(010)-oriented Cu$_2$ZnSiS$_4$ surface (Pmn2$_1$), slab: large / the study of adsorption in HSE06 (starting from r2SCAN's structures) / ΔE$_{ads}$(CO) at the HSE06 level: -0.58 eV
(010)-oriented Cu$_3$Mn$_2$TaO$_6$ surface (C2/m), slab: large / the study of adsorption in HSE06 (starting from r2SCAN's structures) / ΔE$_{ads}$(CO) at the HSE06 level: -0.23 eV
TmLuCl6 (C2/c), (110) surface plane / the study of adsorption in HSE06 (starting from r2SCAN's structures) / ΔE$_{ads}$(CO) at the HSE06 level: -0.42 eV
Cu2BeSiS4 (I-42m), (102) surface, slab: large / the study of adsorption in HSE06 (starting from r2SCAN's structures) / ΔE$_{ads}$(CO) at the HSE06 level: -0.54 eV
AgBi5Nb4O18 (Pmc21), (100) surface, slab: large / the study of adsorption in HSE06 (starting from r2SCAN's structures) / ΔE$_{ads}$(CO) at the HSE06 level: -0.88 eV
AgBiMnTeO6 (P21), (10-2) surface, slab: large / the study of adsorption in HSE06 (starting from r2SCAN's structures) / ΔE$_{ads}$(CO) at the HSE06 level: -0.59 eV
(013)-oriented Li$_8$P$_2$Se surface (Immm) / the study of adsorption in HSE06 (starting from r2SCAN's structures) / ΔE$_{ads}$(CO) at the HSE06 level: -0.22 eV
kesterite Cu2ZnGeS4 (I-4), (100) surface, slab: large / the study of adsorption in HSE06 (starting from r2SCAN's structures) / ΔE$_{ads}$(CO) at the HSE06 level: -0.80 eV
(0001)-oriented Mo$_3$Au$_2$N$_2$ surface (P$\bar{3}$m1) / the study of adsorption in HSE06 (starting from r2SCAN's structures) / ΔE$_{ads}$(CO) at the HSE06 level: -0.37 eV
(100)-oriented NiPd$_2$Si$_3$ surface (P2$_1$/c) / the study of adsorption in HSE06 (starting from r2SCAN's structures) / ΔE$_{ads}$(CO) at the HSE06 level: -0.43 eV
(100)-oriented Ba$_3$Sr$_2$Sn$_4$O$_{13}$ surface (Cmcm), slab: large / the study of adsorption in HSE06 (starting from r2SCAN+rVV10's structures) / ΔE$_{ads}$(CO) at the HSE06 level: -0.64 eV
Cu2ReCl6 (R-3), (0001) surface, slab: large / the study of adsorption in HSE06 (starting from r2SCAN+rVV10's structures) / ΔE$_{ads}$(CO) at the HSE06 level: -0.51 eV
cuprite (Cu$_2$O), (111) slab / the study of adsorption in HSE06 (starting from r2SCAN's structures) / ΔE$_{ads}$(CO) at the HSE06 level: -1.28 eV / ΔE$_{ads}$(H$_2$O) at the HSE06 level: -0.91 eV / HSE06-calculated ΔΔE_ads(CO − H$_2$O): -0.37 eV
(01$\bar{1}$2)-oriented KBa$_2$Ta$_2$VO$_9$ surface (P$\bar{3}$m1), slab: large / the study of adsorption in HSE06 (starting from r2SCAN's structures) / ΔE$_{ads}$(CO) at the HSE06 level: -0.39 eV
(001)-oriented CsNb$_8$O$_{14}$ surface (C2/m) / the study of adsorption in HSE06 (starting from r2SCAN's structures) / ΔE$_{ads}$(CO) at the HSE06 level: -0.75 eV
Sb4Se3S3 (Pmc21), (010) surface / the study of adsorption in HSE06 (starting from r2SCAN+rVV10's structures) / ΔE$_{ads}$(CO) at the HSE06 level: -0.05 eV
(001)-oriented NiMn$_4$O$_5$ surface (I4/m), slab: large / the study of adsorption in HSE06 (starting from r2SCAN's structures) / ΔE$_{ads}$(CO) at the HSE06 level: -0.13 eV
(100)-oriented AgAlGeS$_4$ surface (I$\bar{4}$), slab: large / the study of adsorption in HSE06 (starting from r2SCAN's structures) / ΔE$_{ads}$(CO) at the HSE06 level: -0.30 eV
CuZn2AlS4 (P-42m), (001) surface / the study of adsorption in HSE06 (starting from r2SCAN's structures) / ΔE$_{ads}$(CO) at the HSE06 level: -0.16 eV
(110)-oriented RbNaNiAs$_2$ surface (Cmcm), slab: large / the study of adsorption in HSE06 (starting from r2SCAN's structures) / ΔE$_{ads}$(CO) at the HSE06 level: -0.18 eV
($\bar{1}$11)-oriented Sc$_2$HfGe$_4$Se$_9$ surface (P$\bar{1}$), slab: large / the study of adsorption in HSE06 (starting from r2SCAN+rVV10's structures) / ΔE$_{ads}$(CO) at the HSE06 level: -0.52 eV
(110)-oriented AgInZrS$_4$ surface (P4$_1$22), slab: large / the study of adsorption in HSE06 (starting from r2SCAN+rVV10's structures) / ΔE$_{ads}$(CO) at the HSE06 level: -0.51 eV
(103)-oriented Pd$_2$SeI$_2$ surface (I4$_1$/amd), slab: large / the study of adsorption in HSE06 (starting from r2SCAN's structures) / ΔE$_{ads}$(CO) at the HSE06 level: -1.25 eV
(31$\bar{2}$)-oriented SbSe$_2$ surface (C2/m) / the study of adsorption in HSE06 (starting from r2SCAN+rVV10's structures) / ΔE$_{ads}$(CO) at the HSE06 level: -0.06 eV